DFT results

1. amorphous InGaZnO4 cooled from the melt at 270 K/ps, O atom (neighbours Ga at 1.82 Å (which has 4 O), In at 2.10 Å (5 O), In at 2.45 Å (6 O)), defect-free melt-quenched model 4, after rearrangement to a lower-energy configuration, 1 eV broadening, energies calibrated against the measured peak of ZnO: LAK with a full core hole on r2SCAN geometries (remark: not checked against measurements; a learned potential made the glass) peak cross-section of the O K-edge absorption (1st of 3 peaks) 0.74 Mb, peak cross-section of the O K-edge absorption (2nd of 3 peaks) 0.77 Mb, peak cross-section of the O K-edge absorption (3rd of 3 peaks) 0.80 Mb